First-principles data

When a defect pair of a magnesium dopant on a silicon site and a phosphorus dopant on a silicon site (MgSi–PSi) in α-quartz O2Si (charge 0, spin 1/2, about C1 symmetry, nucleus: P with 4 O at 1.48 to 1.55 Å, part of the defect, 4.16 Å from the atom with the most spin) is calculated with DD-PBE0 on HSE06 geometries (remark: HSE06, which gave the structure, may spread the hole too far; the isotropic part lacks core polarization), the A_iso(³¹P) is -0.06 MHz and the b(³¹P) (A∥ = a + 2b) is 0.42 MHz.
When a Si dangling bond (backed by three C) near the interface of SiO2 on the polar faces of 4H-SiC (0.8 Å into the 4H-SiC from interface 1, the Si face, (0001), of 4H-SiC against SiO2, total charge 0, reaction: Si-H → bare Si + H in a nearby bond) is calculated with HSE06 hybrid DFT (remark: one path at one site in one model; the bonds that change differ from those named; an end point may not be fully relaxed; the reactants have a lower arrangement; a lower spin state wasn't relaxed; this method missed its lab check), the E_a,fwd is 4.03 eV.
We ran rev-vdW-DF2 on P substituting for one Mo atom at a depth of 5.2 Å in Mo(111) and found that its h_P above the clean-surface top atomic plane is -5.24 Å, its off-site displacement of P is 0.05 Å, its P–Mo NN distance is 2.60 Å, its net charge on phosphorus (Bader partitioning) is -0.88 e and its largest atomic displacement in the host lattice is 0.08 Å.
When the reaction AlH(N(CH3)3)* → Al(N(CH3)3)* + H* on Al-terminated Al3Ti(110) is calculated with rev-vdW-DF2 (remark: this method puts whole depositions too far uphill), the surface reaction energy ΔE, each adsorbate in its own cell is 0.15 eV.
When the gas-phase protolysis Pt(CH3)2(cod) + CH3OH → Pt(CH3O)(CH3)(cod) + CH4 (cod: 1,5-cyclooctadiene) is calculated with transition-state theory with Eckart tunneling on PBE0-D3(BJ)//ωB97X-D3(BJ) (remark: the same calculation in ωB97M-V missed its lab check on rates), the log10 k_HPL at 100 °C (k in cm³/molecule/s) is -31.2, the log10 k_HPL at 200 °C (k in cm³/molecule/s) is -27.9, the log10 k_HPL at 300 °C (k in cm³/molecule/s) is -25.7 and the log10 k_HPL at 400 °C (k in cm³/molecule/s) is -24.1.
When scission of chemisorbed SiH3Cl into adsorbed SiH2Cl and adsorbed H on CsCl-type RuSi(110) with Ru/Si termination is calculated with RPBE//rev-vdW-DF2 (remark: it probably has a faster way to split), the forward barrier E_a,fwd, referenced to the adsorbed reactant is 0.38 eV and the transition-state energy referenced to the vapour-phase reactant is -0.55 eV.
When body-centered cubic Na is calculated with PBEsol + Boltzmann transport with electron-phonon scattering (remark: the same calculation in r2SCAN missed its lab check on Hall coefficients for a constant mean free path), the ordinary Hall coefficient R_0 in the weak-field limit at 295 K (negative for electron-like carriers) is -2.27 ×10⁻¹⁰ m³/C and the Hall mobility limited by electron-phonon scattering at T = 295 K is 63 cm²/Vs.
When the Rh/TiN/Rh trilayer of fcc Rh(111) and Ti-terminated rock-salt TiN(111), 7 atomic planes thick (stack listed bottom to top, 9:7:9 surface unit cells, maximum strain 1.2%, twist between close-packed rows of successive crystals 19° then 19°, leads twinned) is calculated with LAK + Landauer transport (remark: the same calculation in r2SCAN missed its lab check on sharp joins of pure metals; an idealized interface), the RA product is 1.63 fΩ m², the mean electron reflectivity is 78.5 % and the Landauer conductance per unit area is 0.4813 ×10¹⁵ S/m².